DFT results

| formula | symmetry | case | functional | remark | result |
|---|---|---|---|---|---|
| Mg3CdTe4 | P-43m | Nb on Cd's site, an ordered alloy | DD-RSH-CAM | - | ZPL (h⁺ capture at q = 0) 2.09 eV; Franck–Condon shift for hole capture at charge 0 0.32 eV; average vibrational quantum for hole capture by a center of charge 0 24 meV; lower bound to the Huang-Rhys S factor for hole capture at a centre in charge state 0 13.3; classical hole capture barrier from the configuration coordinate diagram (initial charge 0) 2.43 eV; emission maximum assuming radiative hole capture by a center of charge 0 1.77 eV |
| cubic ordered Ga0.875Al0.125As | F-43m, #216 | Cr dopant on an Al site, an ordered alloy | DD-RSH-CAM | may be too deep; this method missed its lab check on levels | ZPL of the conduction-band-to-defect transition (initial charge state 0) 1.27 eV; relaxation energy for electron capture in charge state 0 0.14 eV; average phonon energy for electron capture in charge state 0 25 meV; HR factor S, lower limit (e⁻ capture, charge state 0) 5.7; classical CC-diagram barrier to nonradiative electron trapping by a defect of charge 0 2.20 eV; emission maximum assuming radiative electron capture by a center of charge 0 1.13 eV |
| orthorhombic Sb2Se3 | Pnma | interstitial Ni | r2SCAN+rVV10 with HSE06 band edges | a lower state may be missing | ZPL of the conduction-band-to-defect transition (initial charge state +1) 0.75 eV; relaxation energy for electron capture in charge state +1 0.18 eV; average phonon energy for electron capture in charge state +1 20 meV; HR factor S, lower limit (e⁻ capture, charge state +1) 9.4; classical CC-diagram barrier to nonradiative electron trapping by a defect of charge +1 0.43 eV; emission FWHM at 300 K for electron capture in charge state +1 0.24 eV |
| cubic ordered Mg0.25Zn0.75Se | P-43m, #215 | Ru dopant on a Zn site, an ordered alloy | r2SCAN with HSE06 band edges | - | ZPL of the conduction-band-to-defect transition (initial charge state +2) 2.06 eV; relaxation energy for electron capture in charge state +2 0.32 eV; average phonon energy for electron capture in charge state +2 22 meV; HR factor S, lower limit (e⁻ capture, charge state +2) 14.5; classical CC-diagram barrier to nonradiative electron trapping by a defect of charge +2 2.35 eV; emission FWHM at 300 K for electron capture in charge state +2 0.31 eV |
| zinc-blende ZnS | F-43m | interstitial Ru | HSE | a lower state may be missing; this method missed its lab check on levels | ZPL of the conduction-band-to-defect transition (initial charge state +2) 2.08 eV; relaxation energy for electron capture in charge state +2 0.60 eV; average phonon energy for electron capture in charge state +2 29 meV; HR factor S, lower limit (e⁻ capture, charge state +2) 20.4; classical CC-diagram barrier to nonradiative electron trapping by a defect of charge +2 0.92 eV; emission maximum assuming radiative electron capture by a center of charge +2 1.48 eV |